Calculated properties

cristobalite-type PNO [I2$_1$2$_1$2$_1$], (010) plane strained biaxially by +2% | DD-r2SCANH | theoretical band gap 8.44 eV
barium oxide [P6$_3$mc] | HSE06 hybrid DFT | theoretical band gap 3.63 eV [experiment: BaO (rocksalt, Fm-3m): band gap = 4.0 eV]
Sc$_2$AlN$_3$ [C2/m], +2.25% shear, axes [010] and [100] | HSE06 hybrid DFT | theoretical band gap 1.38 eV
Ba$_2$SrAu$_3$O$_6$ [C2/m] | HSE03 (remark: doubtful: the run may have ended in a false, metastable or unconverged electronic or spin state) | theoretical band gap 0.00 eV
cubic Laves phase LaNi$_2$ | HSE06 hybrid DFT | theoretical band gap 0.00 eV [experiment: LaNi2 (phase not stated): band gap = 0 eV (a metal, no gap)]
CrPdFe$_4$ [F-43m] | HSEsol | theoretical band gap 0.00 eV
SnGeTe2 [Cm] | DFT (PBEsol) | theoretical band gap 0.16 eV
Pb$_4$S$_2$SeTe [P4mm] | WC | theoretical band gap 0.46 eV